- gaseous InC9H23N2O in the saturated vapor over solid In2(C7H17N2O)2(Me)4 (C7H17N2O has SMILES CN(C)CC([O-])CN(C)C), molecular crystal, space group P-1, 1 formula unit per primitive cell, an ordered model of a disordered crystal: r2SCAN+rVV10//rev-vdW-DF2 (remark: the same calculation in rev-vdW-DF2 missed its lab check on differences between like compounds; melting and decomposition are ignored; a very soft mode may overstate the entropy and pressure) mole fraction x at the 1 Torr vapor-pressure temperature 0.066
- gaseous Ga2(C5H10N)2(Me)4 in the saturated vapor over solid Ga2(C5H10N)2(Me)4 (C5H10N has SMILES [NH-]C1CCCC1), molecular crystal, space group P21, hypothetical packing copied from the Al analogue: rev-vdW-DF2 (remark: this method missed its lab check on differences between like compounds; melting and decomposition are ignored; this method overstates metal-organics' vapor pressures, on average over tenfold; this functional's sublimation energies depend on the pseudopotentials) mole fraction x at the 1 Torr vapor-pressure temperature 1
- gaseous MgC4H10O in the saturated vapor over solid Mg4(OiPr)4(Me)4, molecular solid, P2/c, 2 f.u. per primitive cell: PBE0-D4//rev-vdW-DF2 (remark: the same calculation in rev-vdW-DF2 missed its lab check on differences between like compounds; melting and decomposition are ignored; this method overstates metal-organics' vapor pressures, on average over tenfold) mole fraction x at the 1 Torr vapor-pressure temperature 2.3e-17
- gaseous InC13H27O2 in the saturated vapor over solid In2(C5H9O2)2(C4H9)4 (C5H9O2 has SMILES [O-]CC1CCCO1, C4H9 has SMILES [CH2-]C(C)C), molecular crystal, space group P-1, 1 formula unit per primitive cell, hypothetical packing copied from the Al analogue: r2SCAN+rVV10//rev-vdW-DF2 (remark: the same calculation in rev-vdW-DF2 missed its lab check on differences between like compounds; melting and decomposition are ignored) mole fraction x at the 1 Torr vapor-pressure temperature 0.0081
- gaseous Mn2(C7H12N3)2(C5H5)2 in the saturated vapor over solid Mn2(C7H12N3)2(C5H5)2 (C7H12N3 has SMILES C1CN=C2[N-]CCCN2C1), molecular crystal, SG P1̄, 1 f.u./primitive cell: r2SCAN-D4//rev-vdW-DF2 (remark: the same calculation in rev-vdW-DF2 missed its lab check on differences between like compounds; melting and decomposition are ignored; this method overstates metal-organics' vapor pressures, on average over tenfold; the crystal's bond lengths may be wrong, to judge by measurements; a very soft mode may overstate the entropy and pressure) mole fraction x at the 1 Torr vapor-pressure temperature 0.89
- gaseous Al2(C6H14NO)2(Me)4 in the saturated vapor over solid Al2(C6H14NO)2(Me)4 (C6H14NO has SMILES CC(C)N([O-])C(C)C), molecular crystal, SG P1̄, 1 f.u./primitive cell: PBE0-D4//rev-vdW-DF2 (remark: the same calculation in rev-vdW-DF2 missed its lab check on differences between like compounds; melting and decomposition are ignored; this method overstates metal-organics' vapor pressures, on average over tenfold; a very soft mode may overstate the entropy and pressure) mole fraction x at the 1 Torr vapor-pressure temperature 1